Calculations on Ag10InSn (space group C2/m) (+1.5% biaxial strain in the (001) plane) with PBEsol yield a mean in-plane stress, positive in tension of 0.594 GPa.
Calculations on HfTiNb8 (space group Cmmm) (+3% biaxial strain in the (010) plane) with HSE03 yield a density of states within about 0.2 eV of the Fermi level of 1.218 states/eV per atom and a mean in-plane stress, positive in tension of 3.845 GPa.
Calculations on ordered BaMnNiSb0.5As1.5 (space group No. 5) with vdW-DF-cx (remark: doubtful: it includes the strain energy of another functional's geometry) yield a formation energy of -0.59 eV/atom.
With r2SCAN, we obtain for Ba2NiGe (space group R3m) a resistivity times mean free path, ρλ (in the basal plane) of 32.29 10⁻¹⁶ Ω m² and a resistivity times mean free path, ρλ (along c) of 67.13 10⁻¹⁶ Ω m².
With PBEsol, we obtain for ordered Sr0.5Ca1.5GeO4 (space group No. 6) a computed band gap of 2.71 eV.
With PET-OMat-S (machine-learned potential), we obtain for YAu4Sn (space group No. 191) a lowest optical phonon at the zone centre (negative if imaginary) of 28.98 cm⁻¹.
With HSE06, we obtain for Sc3As2S (space group No. 71) (at 20 GPa) a density of states within about 0.2 eV of the Fermi level of 0.195 states/eV per atom.
Calculations on Ag2CuSiTe4 (space group No. 121) with r2SCAN (remark: without LO-TO splitting) yield a highest zone-center phonon of 320 cm-1.
Calculations on Ag2CuAl3 (space group No. 65) with HSE06 yield a computed band gap of 0.00 eV.
With HSE06+D3(BJ), we obtain for Sb2SnSe5 (space group No. 1) a computed band gap of 2.12 eV.
Calculations on TiTa3Si2 (space group No. 42) (+1.5% biaxial strain in the (001) plane) with TPSS yield a density of states within about 0.2 eV of the Fermi level of 0.616 states/eV per atom.
With PET-OMat-S (machine-learned potential), we obtain for La3Cu (space group P4/mmm) a volume of 30.3 Å³/atom.
Calculations on gallium vanadate (GaVO4) (space group No. 88) with PBEsol (remark: doubtful: two programs disagree under PBEsol) yield a hole mass (harmonic mean over directions) of 5.072 m_e.
Calculations on Zn4SeS3Br4 (space group No. 1) with r2SCAN yield a static dielectric constant of 7.4.
With PBEsol, we obtain for SnSb3 (space group No. 166) a lowest optical phonon at the zone centre (negative if imaginary) of 32.52 cm⁻¹.
Calculations on ordered AlSnSe1.5S0.5 (space group No. 42) with PBEsol yield a lowest optical phonon at the zone centre (negative if imaginary) of 50.62 cm⁻¹.
Calculations on 1T-HfSe2 (space group P-3m1) (-2.4% uniaxial strain along [11-20]) with r²SCAN+D3(BJ) yield a mean transverse strain of 0.429 %.
With r2SCAN, we obtain for ordered Ba0.25Ca0.75O (space group No. 123) a volume of 16.0 Å³/atom.
Calculations on K2SrOsO6 (space group No. 225) with PBEsol yield a lowest optical phonon at the zone centre (negative if imaginary) of -65.08 cm⁻¹ and a birefringence (extraordinary less ordinary index) of 0.000.
Calculations on RbCdAsF6 (space group No. 149) with HSE06+BSE yield a binding energy of the lowest direct exciton of 1.953 eV, an energy of the lowest bright exciton of 3.721 eV and a refractive index at 589 nm with excitons of 1.715.
With LDA, we obtain for TaWRu4Ir2 (space group C2/m) a volume of 14.0 Å³/atom.
With r2SCAN, we obtain for InTa3B8 (space group No. 191) a density of states within about 0.4 eV of the Fermi level of 0.241 states/eV per atom.
With LAK, we obtain for vanadium dioxide(R) (+2% uniaxial strain along [110]) a density of states within about 0.2 eV of the Fermi level of 0.431 states/eV per atom, a spin polarisation near the Fermi level of 100 % and a largest spin moment on one atom of 1.160 μB.
With SCAN0, we obtain for HfSnS4 (space group No. 156) (+4.5% uniaxial strain along [1-100]) a computed smallest direct gap of 3.542 eV.